formula  case  functional  e²qQ/h for ⁶⁹Ga [MHz]  net unpaired spin inside the atomic Voronoi polyhedron [electrons]
hexagonal gallium mononitride  B-Mg pair (B_Ga–Mg_Ga), charge 0, spin 1/2, about C1 symmetry, nucleus: Ga with 4 N at 1.92 to 1.94 Å, 1.93 Å from the atom with the most spin  r²SCAN on HSE06 geometries  10.5  -0.006